First-principles data

Compound & Case & Theory & Remark & Result \\
\hline
Mo(110) (clean surface) & N atom (in C6H18N3Ti; bonded to 2 C and Ti, and to Mo of the surface; one of 2 alike) of the adsorbed product of the step Ti(NMe2)4 → Ti(NMe2)3* + NMe2*, 0.89 nm⁻² coverage & PBEsol ΔSCF on r2SCAN+rVV10 geometries & its lab check passed, but had no case like this; the product may have lower forms & N 1s XPS peak position on a Fermi-referenced binding-energy scale calibrated with one measured line 398.70 eV \\
clean GaN(10-10) & surface N atom (bonded to H and 3 Ga; level with the adsorbate-free surface's top heavy atom) beside reacted HBr (split into Br (on Ga) and H (on N)), 1.01 nm⁻² coverage & PBEsol ΔSCF on r2SCAN+rVV10 geometries & its lab check passed, but had no case like this; other products may be lower & N 1s core-level binding energy (CLBE, from the surface's pre-adsorption vacuum level, aligned to one measured peak) 402.84 eV; XPS chemical shift of N 1s from the substrate component 0.76 eV \\
Si3N4(0001) (β phase, NH2: 6.0 nm⁻², NH: 6.0 nm⁻²) & surface N atom (bonded to 2 H and Si, and to Hf of the adsorbate; donating an H bond to N; 0.1 Å above the adsorbate-free surface's top heavy atom; one of 2 alike) beside the adsorbed product of the step N-H* + N-Hf(NH2)3* → (N)2Hf(NH2)2* + NH3 (earlier: HfCl4 binds at N-H and loses Cl as HCl, then NH3 replaces the grafted group's Cl with NH2, releasing HCl (three times)), 0.67 nm⁻² coverage & r2SCAN ΔSCF on r2SCAN+rVV10 geometries & its lab check passed, but had no case like this; the product may have lower forms & N 1s core-level binding energy (CLBE, from the surface's pre-adsorption vacuum level, aligned to one measured peak) 402.59 eV; XPS chemical shift of N 1s from the substrate component 2.17 eV; initial-state contribution to the N 1s core-level shift relative to the substrate peak 1.38 eV; final-state contribution to the N 1s core-level shift relative to the substrate peak 0.79 eV \\
α-cristobalite SiO2(101) with 4.9 NH2 per nm² & surface N atom (bonded to H and Si, and to Si of the adsorbate; level with the adsorbate-free surface's top heavy atom) beside the adsorbed product of the step N-H* + SiMe3(NMe2) → N-SiMe3* + HNMe2, coverage 0.61 per nm² & HSE06 ΔSCF on r2SCAN+rVV10 geometries & its lab check passed, but had no case like this; one of several forms of this termination; the surface is metastable, as it has a lower form; the product may have lower forms & N 1s core-level binding energy (CLBE, from the surface's pre-adsorption vacuum level, aligned to one measured peak) 402.10 eV \\